DFT-r2SCAN predicts that ordered Zr0.25Ti0.75O2 (Pm) (+1.2% uniaxial deformation along [010]) has a V/N of 12 Å³ per atom. DFT-HSE06 gives In3Ga2As3Sb2 (Imm2) a calculated energy gap of 0.2 eV. DFT-HSE06 gives ordered Ag2Te0.5S2.5 (I4/m) (at a pressure of 2.5 GPa) a calculated energy gap of 0.0 eV. r2SCAN-L predicts that Ga4Al3PAs6 (R3m) (using the In4Al3PAs6 cell parameters) has a calculated lowest direct band-gap energy E_dir of 0.364 eV. DFT-PBEsol gives La3Cr2N6 (I4/mmm) (FM) a formation energy of -1.2 eV/atom. MACE-MPA-0 (machine-learned potential) predicts that Li4HgP2 (R-3m) has a V/N of 19 Å³ per atom. PBEsol+DMFT gives Hf2TiNiSi4 (Pmm2) a largest screened d-shell local moment in the paramagnetic phase of 0.145 μ_B, an instantaneous d-shell moment (maximum over sites) of 1.639 μ_B and a quasiparticle mass renormalisation of 1.092. DFT-HSE06 gives Zr6FeCd5 (Immm) (at a pressure of 6 GPa) a D(E) averaged from about 0.4 eV below to about 0.4 eV above E_F of 0.379 states/eV per atom. DFT-r2SCAN gives Mo3GeSi5 (I4mm) (under biaxial strain of -1% in the (110) plane) a lattice strain Δd/d_0 of the (110) planes of 0.337 %. evGW0@r2SCAN gives CuAuAl2Te4 (I-4) (at a pressure of 2 GPa) a calculated lowest direct band-gap energy E_dir of 1.939 eV. DFT-r2SCAN predicts that Pb5HgS4Se2 (P-6m2) (remark: doubtful: the gap is so narrow that the bands may be inverted) has an average electron effective mass of 0.34 mₑ. DFT-PBEsol predicts that Ti6ZnBi2 (P-62m) has a V/N of 18 Å³ per atom.